First-principles data

Gd3Mn2C6 (P63/m) was studied in PBE+U, where its net moment equals 1.7 μB per atom.